{"compound": "Na2Te3Mo3O16", "space_group": "C2", "system": "neutral O vacancy (site 8 of 8), 24-atom cell, from the pure elements", "method": "HSE06", "formation enthalpy [eV]": 2.53}
{"compound": "La8Ru3Pt2", "space_group": "#2", "system": "neutral antisite Pt on the La sublattice (next to 2 Pt and 2 Ru), 26-site supercell, all Δμ = 0 relative to the elemental phases", "method": "r²SCAN", "formation enthalpy [eV]": 0.64}
{"compound": "InGa6P3Sb4", "space_group": "Cm", "system": "neutral In interstitial, 42-atom cell, from the pure elements", "method": "SevenNet-0 (machine-learned potential)", "remark": "doubtful: a label or description may not fit the structure that was computed", "formation enthalpy [eV]": 1.31}
{"compound": "MgSc2GeO6", "space_group": "#146", "system": "neutral antisite Mg on the Sc sublattice (site 1 of 2), 40-site supercell, all Δμ = 0 relative to the elemental phases", "method": "WC", "remark": "doubtful: it includes the strain energy of another functional's geometry", "formation enthalpy [eV]": 4.76}
{"compound": "lead borophosphate (PbBPO5)", "space_group": "#152", "system": "neutral H interstitial, 24-site supercell, all Δμ = 0 relative to the elemental phases", "method": "GGA-PBEsol", "formation enthalpy [eV]": 2.43}
{"compound": "In7GaSe8", "system": "neutral In vacancy defect (site 1 of 3) in a sheet, 32-site supercell, all Δμ = 0 relative to the elemental phases", "method": "r²SCAN", "formation enthalpy [eV]": 3.35}
{"compound": "CdCrF6", "space_group": "#148", "system": "neutral H interstitial, 32-site supercell, all Δμ = 0 relative to the elemental phases", "method": "GGA-PBEsol", "formation enthalpy [eV]": -1.24}
{"compound": "RhPdZnGa", "space_group": "#99", "system": "neutral antisite Rh on the Ga sublattice, 32-site supercell, all Δμ = 0 relative to the elemental phases", "method": "r2SCAN+D3(BJ)-ATM", "formation enthalpy [eV]": 1.56}